Calculated properties

Compound	Space group	Theory	Result
YBiSn2O7	Imma	DFT-r2SCAN	linear pressure coefficient of Eg 9.0 meV/GPa; computed change in band gap per unit volumetric strain -1.62 eV; computed volume deformation potential of the minimum direct band gap -1.62 eV; bulk modulus (K) 181 GPa
Na7Co2O6	Cc, monoclinic	r2SCAN+U	linear pressure coefficient of Eg -38.7 meV/GPa; computed change in band gap per unit volumetric strain 1.87 eV; computed volume deformation potential of the minimum direct band gap 1.83 eV; logarithmic volume derivative of the magnetic moment 0.04; bulk modulus (K) 48.3 GPa
RhAsO4	I41md	DFT-r2SCAN	linear pressure coefficient of Eg 7.4 meV/GPa; computed change in band gap per unit volumetric strain -1.65 eV; computed volume deformation potential of the minimum direct band gap -1.90 eV; bulk modulus (K) 223 GPa
ZnB9N	R-3m	DFT-r2SCAN	linear pressure coefficient of Eg 6.8 meV/GPa; computed change in band gap per unit volumetric strain -1.48 eV; computed volume deformation potential of the minimum direct band gap -3.45 eV; bulk modulus (K) 217 GPa